DFT (r2SCAN) predicts that O-vacancy defect near the interface of an amorphous SiO₂ film on amorphous InGaZnO₄ (2.2 Å into the amorphous InGaZnO4 from interface 1, total charge +1, reaction: H in the O vacancy → the vacancy + H on a nearby anion) (remark: one path at one site in one model; may include a change elsewhere in the stack; the products have a lower arrangement; only H's modes are counted; not checked against measurements) has a ZPE(TS) − ZPE(initial state), H isotope of -0.061 eV, a forward-barrier shift from zero-point motion with deuterium of -0.043 eV, a zero-point vibrational energy correction to the reverse activation barrier, ordinary hydrogen (¹H) of -0.189 eV, a zero-point correction to the reverse barrier with deuterium of -0.133 eV, a ZPE(final state) − ZPE(initial state), H isotope of 0.128 eV and a zero-point vibrational energy (ZPVE) correction to the energy of reaction, deuterium case of 0.090 eV.
r2SCAN+rVV10 predicts that the etch step *AlF + *N + HF(g) + H2O(g) → *AlF-F + *N-H + H2O(g) (HF splitting its H-F bond over AlF and N, with H2O as the proton's relay) on AlN(101̄0) with each surface Al terminated by one F and each surface N by one H (computational cell spanning 0.93 nm² in the surface plane) has a zero-point energy correction to the barrier relative to the adsorbed reactant of -0.06 eV, a ZPE(TS) − ZPE(separated reactants) of 0.12 eV, a zero-point contribution to the pre-reaction co-adsorption energy of the two molecules of 0.18 eV and a zero-point energy correction to the reaction energy from separated reactants to separated products of 0.08 eV.
ωB97M-V/SMD//B3LYP-D4 with 12 explicit outer waters predicts that Ru(NO₃)(H₂O)₅²⁺ (aq) (octahedral, doublet, ligand bound by 1 O; ligand, in any protonation state: nitrate) has a total IAO charge on the outer water molecules of 0.72 e.
CCSD(T)//ωB97X-D3(BJ) gives the gas-phase abstraction CuI + CH3 → Cu + CH3I (remark: the same calculation in ωB97M-V missed its lab check on transition metals' reaction enthalpies) a heat of reaction ΔH at 298 K of 41.4 kJ/mol.
r2SCAN+rVV10 predicts that hexagonal SrGeO₃ with 4H stacking (cell and ions fully relaxed at 0 GPa, P21) (remark: not checked against measurements; the 4H hexagonal cell's phonons weren't tested) has a smallest lattice constant of 5.437 Å, a second-longest lattice constant of 5.437 Å, a lattice constant along the longest crystallographic axis of 9.112 Å, a unit-cell volume per formula unit (V/Z) of 58.32 Å3 and a Δr_max from ideal atomic positions of 0.23 Å.
r2SCAN on r2SCAN+rVV10 geometries gives a surface Ir atom (bonded to 9 Ir, and to Cl of the adsorbate; 1.2 Å below the adsorbate-free surface's top heavy atom; one of 2 alike) beside intact adsorbed TiCl4 on Ir(111), with a quarter layer of O in fcc hollows (2×2) (coverage 0.98 per nm²) a ground-state Bader charge of Ir of 0.09 e and a Bader charge of Ir with the core hole (hole charge included) of -0.07 e.
DFT (r2SCAN) predicts that a nearest-neighbor C_{N}–B_{Si} pair in β-silicon nitride [P6₃/m, hexagonal] (charge +2, C1 symmetry, local vibrational mode: the 3rd highest of 3) (remark: may lie within the host's longitudinal optical band) has a fractional contribution to the kinetic energy of the mode from one nitrogen atom located 1.52 Å from the defect boron of 0.03 and an angle of the mode eigenvector to the crystallographic c axis at the defect's boron atom of 15 degrees.
PBE0-D3(BJ) gives gaseous Ru(CH2CHCHCH2)(CO)3 a molecular dipole moment of 2.21 D, an E_HOMO of -6.74 eV, a calculated HOMO-LUMO gap (E_LUMO − E_HOMO) of 5.92 eV, a vibrational energy at 0 K of 300.1 kJ/mol and a standard absolute entropy, 298 K of 438 J/(mol K).
r2SCAN+rVV10 predicts that Re adatom on free-standing 1H-WSe₂ monolayer with a W monovacancy (remark: this method missed its lab check; a second code binds it more weakly) has an E_bind at the most favourable binding site, free-atom reference, positive when bound of 11.95 eV.
PBE0-D3(BJ)/SMD//B3LYP-D4 with 12 explicit outer waters predicts that the reaction [In(OH)₂(H₂O)₄]⁺(aq) ⇌ [In(OH)₃(H₂O)₃](aq) + H⁺(aq) (remark: the same calculation in ωB97M-V/SMD missed its lab check; the method's mean absolute error on like measurements is 2.2 log units) has a pK_a at 25 °C of 6.6.
ωB97M-V/SMD//B3LYP-D4 gives the aqueous cleavage of the Si-O bond of Si(SiH3)3-OH (a cluster model of silicon) by F⁻ (with 3 extra explicit water molecules and 1 M etchant, via an associative route) (remark: this method missed its lab check; the change with temperature is unreliable) a largest free energy barrier at 80 °C measured from the reactants or any preceding minimum of 91.0 kJ/mol and a lg(k/s⁻¹) per bond from Eyring theory at 80 °C and c(etchant) = 1 mol/L of -0.6.
CCSD(T)//ωB97X-D3(BJ) predicts that gaseous CuCp (name: (cyclopentadienyl)copper) (remark: not checked against measurements; a structure keeps a stray imaginary mode) has an EA_adiab of 0.78 eV and a vertical electron detachment energy of the anion of 1.19 eV.